When Sr$_2$MgGa$_2$ (space group #127) is calculated with r2SCAN, the nearest neighbours (Ga–Ga) is 2.57 Å, the nearest neighbours (Mg–Ga) is 3.13 Å and the nearest neighbours (Sr–Ga) is 3.31 Å.